* magnesium oxide MgO, C_O center, charge -2, no free-carrier scattering, 1e20 defects/cm³: HSE06 (partly with r2SCAN force constants) + T-matrix and Boltzmann transport (remark: the same calculation in r2SCAN missed its lab check on dopants that give free carriers; the defect's scattering is probably a little low) average inverse relaxation time for phonon-defect scattering at 2 THz 0.15 ns⁻¹, average inverse relaxation time for phonon-defect scattering at 3 THz 0.71 ns⁻¹, average inverse relaxation time for phonon-defect scattering at 4 THz 3.5 ns⁻¹, average inverse relaxation time for phonon-defect scattering at 6 THz 61 ns⁻¹, average inverse relaxation time for phonon-defect scattering at 8 THz 170 ns⁻¹, average inverse relaxation time for phonon-defect scattering at 12 THz 170 ns⁻¹
* indium phosphide InP, Y_In center, neutral, 1e20 defects/cm³: r2SCAN + T-matrix and Boltzmann transport (remark: this method missed its lab check) average inverse relaxation time for phonon-defect scattering at 0.5 THz 0.11 ns⁻¹, average inverse relaxation time for phonon-defect scattering at 1 THz 2.7 ns⁻¹, average inverse relaxation time for phonon-defect scattering at 1.5 THz 31 ns⁻¹, average inverse relaxation time for phonon-defect scattering at 2 THz 36 ns⁻¹, average inverse relaxation time for phonon-defect scattering at 3 THz 9.9 ns⁻¹
* zinc blende GeSi (F-43m), Ta_Si center, ordered model, charge +1, Ta relaxed off the site, like an interstitial beside a vacancy, no free-carrier scattering, 1e20 defects/cm³: PBEsol (partly with r2SCAN force constants) + T-matrix and Boltzmann transport (remark: the same calculation in r2SCAN missed its lab check on dopants that give free carriers; from a small supercell, whose images affect the defect strongly; the real, disordered material conducts heat much less well; the force constants are rough) average inverse relaxation time for phonon-defect scattering at 0.5 THz 0.12 ns⁻¹, average inverse relaxation time for phonon-defect scattering at 1 THz 3.1 ns⁻¹, average inverse relaxation time for phonon-defect scattering at 1.5 THz 140 ns⁻¹, average inverse relaxation time for phonon-defect scattering at 2 THz 110 ns⁻¹, average inverse relaxation time for phonon-defect scattering at 3 THz 150 ns⁻¹, average inverse relaxation time for phonon-defect scattering at 4 THz 170 ns⁻¹
* BN (F-43m), Fe_i center, charge +2, no free-carrier scattering, 1e20 defects/cm³: HSE06 (partly with r2SCAN force constants) + T-matrix and Boltzmann transport (remark: the same calculation in r2SCAN missed its lab check on dopants that give free carriers; the defect's scattering is probably a little low; from a small supercell, whose images affect the defect strongly; rough, as a distortion around the defect is nearly unstable) average inverse relaxation time for phonon-defect scattering at 3 THz 210 ns⁻¹, average inverse relaxation time for phonon-defect scattering at 4 THz 700 ns⁻¹, average inverse relaxation time for phonon-defect scattering at 6 THz 120 ns⁻¹, average inverse relaxation time for phonon-defect scattering at 8 THz 77 ns⁻¹, average inverse relaxation time for phonon-defect scattering at 12 THz 270 ns⁻¹, average inverse relaxation time for phonon-defect scattering at 16 THz 190 ns⁻¹
* monoclinic HfO2 (P2_1/c), P_Hf center, charge +1, P relaxed off the site, no free-carrier scattering, 1e20 defects/cm³: HSE06 (partly with r2SCAN force constants) + T-matrix and Boltzmann transport (remark: the same calculation in r2SCAN missed its lab check on dopants that give free carriers; the defect's scattering is probably a little low; the host's anharmonic force constants fit less well than usual) average inverse relaxation time for phonon-defect scattering at 1.5 THz 24 ns⁻¹, average inverse relaxation time for phonon-defect scattering at 2 THz 100 ns⁻¹, average inverse relaxation time for phonon-defect scattering at 3 THz 120 ns⁻¹, average inverse relaxation time for phonon-defect scattering at 4 THz 120 ns⁻¹, average inverse relaxation time for phonon-defect scattering at 6 THz 140 ns⁻¹, average inverse relaxation time for phonon-defect scattering at 8 THz 180 ns⁻¹
* beta-Ga2O3 (C2/m), Ca_Ga center, octahedral Ga site, charge -1, no free-carrier scattering, 1e20 defects/cm³: HSE06 (partly with r2SCAN force constants) + T-matrix and Boltzmann transport (remark: the same calculation in r2SCAN missed its lab check on dopants that give free carriers; the defect's scattering is probably a little low) average inverse relaxation time for phonon-defect scattering at 1.5 THz 1.2 ns⁻¹, average inverse relaxation time for phonon-defect scattering at 2 THz 4.3 ns⁻¹, average inverse relaxation time for phonon-defect scattering at 3 THz 23 ns⁻¹, average inverse relaxation time for phonon-defect scattering at 4 THz 46 ns⁻¹, average inverse relaxation time for phonon-defect scattering at 6 THz 52 ns⁻¹
* zinc-blende InAs (F-43m), Ca on In's site, charge -1, no free-carrier scattering, 1e20 defects/cm³: r2SCAN + T-matrix and Boltzmann transport (remark: this method missed its lab check on dopants that give free carriers; the defect's scattering is probably a little low; the host's gap nearly or wholly closes in this functional) average inverse relaxation time for phonon-defect scattering at 0.5 THz 0.41 ns⁻¹, average inverse relaxation time for phonon-defect scattering at 1 THz 22 ns⁻¹, average inverse relaxation time for phonon-defect scattering at 1.5 THz 67 ns⁻¹, average inverse relaxation time for phonon-defect scattering at 2 THz 33 ns⁻¹
* zinc-blende AlAs (F-43m), Li on Al's site, charge -2, no free-carrier scattering, 1e20 defects/cm³: HSE06 (partly with r2SCAN force constants) + T-matrix and Boltzmann transport (remark: the same calculation in r2SCAN missed its lab check on dopants that give free carriers; the defect's scattering is probably a little low; the change in the bonds probably reaches beyond the atoms calculated) average inverse relaxation time for phonon-defect scattering at 0.5 THz 0.025 ns⁻¹, average inverse relaxation time for phonon-defect scattering at 1 THz 0.45 ns⁻¹, average inverse relaxation time for phonon-defect scattering at 1.5 THz 3.0 ns⁻¹, average inverse relaxation time for phonon-defect scattering at 2 THz 21 ns⁻¹, average inverse relaxation time for phonon-defect scattering at 3 THz 76 ns⁻¹, average inverse relaxation time for phonon-defect scattering at 4 THz 63 ns⁻¹